Simulation summary

HSE06 ΔSCF on r²SCAN geometries gives oxygen-site sulfur adjacent to hafnium-site lutetium in m-HfO2 (charge -1, on the O site with 3 Hf at 2.04 to 2.14 Å, atom: S with 4 Hf at 2.37 to 3.16 Å, 1 Lu at 2.63 Å and 8 O at 2.66 to 3.00 Å, part of the defect) (remark: such values missed their lab check, which had only other elements) a S 2p core-level shift with respect to S_O in the 0 charge state of -0.34 eV. HSE06 ΔSCF on r²SCAN geometries predicts that tungsten-site niobium adjacent to sulfur-site chlorine in 2H-WS2 (2H polytype, at the measured lattice, charge 0, atom: S with 2 W at 2.40 Å and 1 Nb at 2.44 Å, 2.4 Å from the defect) (remark: such values missed their lab check, which had only other elements) has a S 2p core-level shift relative to the perfect crystal of -0.30 eV. r²SCAN ΔSCF predicts that nitrogen-site sulfur adjacent to aluminum-site boron in AlN (charge -1, atom: S with 3 Al at 2.17 to 2.20 Å and 1 B at 2.72 Å, part of the defect) (remark: such values missed their lab check, which had only other elements) has a S 2p core-level shift with respect to S_N in the +1 charge state of -1.94 eV, an initial-state S 2p binding-energy shift with respect to the S_N defect with charge +1 of -1.89 eV and a final-state relaxation contribution to the S 2p BE shift (reference: S on the N sublattice at charge +1) of -0.05 eV.